DFT results

According to HSE06@PBE, Ge3Si3N8 (P-6) (+1.6% biaxial strain parallel to (0001)) has a calculated smallest valence-to-conduction band gap at the same k-point of 4.374 eV. According to CHGNet 0.3.0 (machine-learned potential), cubic Laves phase LaAl2 (Fd-3m) has an arithmetic mean of the Voigt and Reuss shear moduli of 11.81 GPa, a Hill Young's modulus EH of 33.35 GPa, an elastic stiffness c11 of 83.14 GPa, an elastic stiffness c12 of 52.59 GPa, an elastic stiffness c44 of 9.94 GPa and an isotropic Poisson ratio (VRH) of 0.411. In the lab, it shows a C11 of 144 GPa. According to PBE, AgAu4Pd (P-6m2) (at 12 GPa) has an atomic volume of 16.5 Å³/atom. According to HSE06@PBE, a two-dimensional structure of Cd2SSe has a calculated Eg of 0.88 eV. According to PBE, SnPt2Se6 (P-3m1) has a density of states within about 0.2 eV of the Fermi energy of 0.169 states/eV per atom. According to SevenNet-0 (machine-learned potential), MnZn4S5 (P6_3mc) has a θD from the mean sound velocity of 309.3 K. According to PET-OMat-S (machine-learned potential), WReS3Se (P3m1) (remark: doubtful: it includes the strain energy of another functional's geometry) has a formation energy of -0.45 eV/atom. At the GFN1-xTB (tight binding) level, Nb2S3Se (P3m1) (remark: without LO-TO splitting) shows a highest-frequency Γ mode without LO–TO splitting of 352 cm^-1. According to MACE-MPA-0 (machine-learned potential), GaAl3O6 (Pm) has an atomic volume of 9.7 Å³/atom. According to HSE06@PBE, SrAl2ZrO6 (P4/mmm) (P = 8 GPa) has a calculated Eg of 3.67 eV. According to PET-MAD-S 1.6 (machine-learned potential), cubic perovskite CsSrF3 has a formation energy of -3.71 eV/atom. At the LDA level, In2Ga2P3Sb (Amm2) (remark: doubtful: it includes the strain energy of another functional's geometry) shows a formation energy of -0.17 eV/atom. According to LDA, MgGeO2 (Cmc2_1) has a conduction-band effective mass of 0.39 m_0. At the GFN1-xTB (tight binding) level, Ga7AlP8 (P-4m2) (+2.4% biaxial strain in the (001) plane) shows a strain energy Es of 7.940 meV per atom and an average of the two in-plane principal stresses (tension taken as positive) of 2.317 GPa. According to r2SCAN, TaRuIrCo (Pmmm) (-0.5% biaxial strain in the (100) plane) has a longest Ir bond length in the first coordination shell of 2.695 angstrom and an ε⊥ (normal to the (100) plane) of 0.543 %. At the HSE06 level, CsScPBr (R3m) shows a calculated Eg of 2.62 eV.